Calculations on the reaction (CH3)2NNH2* → CH3N(CH2)NH2* + H* on Mo(110) precovered with 1.7 PhEt per nm² (1.75 nm² cell, PhEt: ethylbenzene) with rev-vdW-DF2 (remark: this method missed its lab check on clean surfaces' barriers; the search may have missed a lower arrangement of the layer; the clean surface's cell may differ in width) yield a transition-state energy relative to that on the clean surface, both referenced to the gas phase of 0.32 eV. Calculations on V_Zn–Ag_Zn in wurtzite zinc oxide (space group P6₃mc, No. 186) (net spin 1 μB at charge 0 and 0 μB at charge -1) with r2SCAN (remark: depends on the cell's size; from an extrapolated curve; such barriers missed their lab check, and real ones can be far lower) yield a classical e⁻ capture barrier (CCD curve crossing, q_initial = 0) of 0.66 eV.